Simulation summary

MACE-MPA-0+D3(BJ) (machine-learned potential) run on monoclinic In1 Li5 O4 (C2/m) finished: bulk modulus = 87 GPa
PBEsol run on MgMoAu2 (P4/mmm) finished: bulk modulus = 152 GPa
SevenNet-l3i5 (machine-learned potential) run on monoclinic Co1 Cu4 Pt1 Sc6 (C2/m) finished: bulk modulus = 104 GPa
HSE06 run on tetragonal Mo1 Sn2 (I4/mcm) finished: bulk modulus = 135 GPa
PBEsol run on tetragonal As1 Ca4 Cl1 Te2 (I4/mmm) finished: bulk modulus = 38 GPa
PBEsol run on orthorhombic N3 Ti1 V1 Zr1 (Imm2) finished: bulk modulus = 283 GPa
PBEsol run on tetragonal Hf1 Mg1 Zn6 (P4/mmm) finished: bulk modulus = 88 GPa
HSE06 run on tetragonal Au3 Ca1 Mg2 (P4/mmm) finished: bulk modulus = 71 GPa
PET-OMat-S (machine-learned potential) run on trigonal Au3 Rb1 Te2 (P-3m1) finished: bulk modulus = 6 GPa
PBEsol run on rhombohedral ordered AlAs0.5P0.5 (R3m) finished: bulk modulus = 79 GPa
PBEsol run on orthorhombic Pt1 Zn1 Zr1 (Cmcm) finished: bulk modulus = 166 GPa
EAM (force field) run on cubic Au1 Pt7 (Fm-3m) finished: bulk modulus = 267 GPa
r2SCAN run on tetragonal Al4 Ni5 Si1 (P4/mmm) finished: bulk modulus = 183 GPa
PBEsol run on hexagonal B2 Ca1 Ru3 (P6/mmm) finished: bulk modulus = 218 GPa
PBEsol run on tetragonal Ag5 Hf1 (P4/mmm) finished: bulk modulus = 118 GPa
PBEsol run on monoclinic Cs2 Sn1 Te4 Zn2 (C2/m) finished: bulk modulus = 23 GPa